Crystal & Space group & Case & Functional & Result & experimental value \\
\hline
Re2RuB2 & P63/mmc & - & r²SCAN & ρ 14.81 g cm⁻³; E_hull (compound itself excluded from the hull) 29 meV atom⁻¹; E_coh 7.03 eV atom⁻¹; DOS(E_F) 0.38 per eV per atom & - \\
calcium borohydride & #87 & - & r²SCAN & ρ 1.12 g cm⁻³; E_coh 3.34 eV atom⁻¹ & Ca(BH4)2 (phase not stated): density 1.069 g/cm³ \\
YHfNbO6 & #7 & - & r²SCAN & ρ 6.93 g cm⁻³; E_coh 7.29 eV atom⁻¹ & - \\
BaBeSi2Te6 & P1 & - & r²SCAN & ρ 4.95 g cm⁻³; E_hull (compound itself excluded from the hull) 22 meV atom⁻¹; E_coh 3.45 eV atom⁻¹ & - \\
V2Bi & #139 & - & r²SCAN & ρ 8.80 g cm⁻³; E_hull (compound itself excluded from the hull) -44 meV atom⁻¹; E_coh 3.92 eV atom⁻¹; DOS(E_F) 0.38 per eV per atom & - \\
K2Cr4O13 & C2 & no spin & r²SCAN & ρ 2.45 g cm⁻³; E_coh 4.61 eV atom⁻¹ & K2Cr4O13 (Pc): density 2.66 g/cm³ (X-ray density, X-ray diffraction) \\
LiW2BO8 & #3 & - & r²SCAN & ρ 5.96 g cm⁻³; E_hull (compound itself excluded from the hull) 50 meV atom⁻¹; E_coh 6.22 eV atom⁻¹ & - \\
CsKSn2O3 & #166 & - & PBE & ρ 4.21 g cm⁻³; E_hull (compound itself excluded from the hull) 22 meV atom⁻¹; E_coh 3.88 eV atom⁻¹ & - \\